Compound  Case  Functional  Remark  Thermodynamic transition level ε(+2/+1) relative to the 4H-SiC valence band maximum [eV]
substitutional carbon on the silicon site in the vicinity of the polar-face 4H-SiC/SiO2 interface  1.4 Å into the 4H-SiC from interface 2, the C face, (000-1), of 4H-SiC against SiO2  TASK  one site in one model; a metastable level in HSE06; includes a wider rearrangement of the stack; the same calculation in HSE06 missed its lab check  0.85